With r²SCAN, we obtain for Co19IrY4 (Imm2) a formation energy per atom of -0.1 eV per atom.

With r²SCAN, we obtain for O2Zr3 (R3m) a formation energy per atom of -2.3 eV per atom.

Calculations on Ta3Ru5 (Pbam) with r²SCAN yield a formation energy per atom of -0.4 eV per atom.

Calculations on Cu4Ru2Si (I4/mmm) with r²SCAN yield a ρ of 9.49 g/cc, an energy above the lowest-energy combination of other phases of 100 meV/atom, an atomisation energy per atom of 4.78 eV per atom and a density of states at the Fermi level of 0.65 per eV per atom.

Calculations on Nb2O5Si (P-1) with r2SCAN+rVV10 yield a net magnetization of 0.0 Bohr magnetons per atom.

Calculations on CsNiO2 (P4_12_12) with HSE06 yield a theoretical minimum vertical gap between the valence and conduction bands of 3.13 eV and a ρ of 5.20 g/cc.

With PBEsol+DMFT at 600 K with a fixed double counting, paramagnetic, we obtain for Al8CoFe4NiPd2 (I4/mmm) (double counting: fixed, bands: pbesol, kelvin: 600) a theoretical paramagnetic-phase band gap from dynamical mean-field theory of 0.0 eV, an effective mass enhancement from dynamical mean-field theory of 2.14, a Sommerfeld constant per formula unit calculated within DMFT of 46.6 mJ/(mol K²), a largest long-lived local moment along one axis in paramagnetic DMFT of 1.01 Bohr magnetons and a maximum root-mean-square z component of the instantaneous local moment in DMFT of 1.90 Bohr magnetons.

With r²SCAN, we obtain for Ge7Nb10 (P-31m) a formation energy per atom of -0.5 eV per atom.

With PBEsol+DMFT at 600 K with a fixed double counting, we obtain for Al2FeY (Cmcm) (double counting: fixed, bands: pbesol, kelvin: 600) a proportion of states on the magnetic ions at the poorer edge of the DMFT band gap, defined as 0 if the gap is absent or set by a broad band of 0.00 %.

Calculations on a (001)-oriented BeMgTe4Zn2 surface (I-4) with r²SCAN yield an E_surf of 0.5 J/m2.

With r2SCANh, we obtain for Ba2FeMnNiO10Sm2Zn (P-4m2) (remark: 4f levels left out) a theoretical minimum vertical gap between the valence and conduction bands of 2.55 eV.

Calculations on CdI2-type silicon disulfide with r2SCAN+rVV10 yield a ρ of 2.79 g/cc, an energy above the lowest-energy combination of other phases of 98 meV/atom and an atomisation energy per atom of 4.31 eV per atom. Experimentally, SiS2 (Ibam) has a cohesive energy of 4.21 eV per atom (heats of formation). Experimentally, SiS2 (orthorhombic, Ibam) has a density of 2.04 g/cm³.

With r²SCAN, we obtain for B8Zr (P-3m1) a ρ of 3.74 g/cc, an energy above the lowest-energy combination of other phases of 187 meV/atom, an atomisation energy per atom of 6.30 eV per atom and a density of states at the Fermi level of 0.14 per eV per atom.

Calculations on MnN2Ni (I-42d) with PBEsol yield a V/N of 10 A^3/atom.

Calculations on Fe2S2Se (P1) with r2SCAN+rVV10 yield a maximum local magnetic moment of 3.12 Bohr magnetons, a magnetization of 0.00 T and an energy by which FM order is favored over the best competing order of -109 meV per magnetic atom.

Calculations on α-aluminum oxide (R-3c) with a learned potential, quasi-harmonic to first order, on a structure that the potential relaxed and DFT didn't yield an αL (directional avg., 300 K, ML potential) of 5.3 ppm/°C, an average coefficient of linear thermal expansion between 300 and 1000 K from a machine-learned interatomic potential of 7.3 ppm/°C, a MLIP-predicted mode-averaged Gruneisen parameter at room temperature of 1.32, a MLIP-predicted isochoric thermal pressure coefficient at room temperature of 4.04 MPa/K, an a-axis CTE at room temperature (MLIP) of 5.0 ppm/°C and a linear thermal expansion coefficient along the b axis at room temperature from a machine-learned potential of 5.0 ppm/°C. As measured, Al2O3 (R-3c) has a linear thermal expansion coefficient of 9 10⁻⁶/K (Saphikon fibre), a Grüneisen parameter of 1.27 (α-Al2O3, 298 K) and a linear thermal expansion coefficient of 8.3 10⁻⁶/K (corundum, in the basal plane, mean coefficient).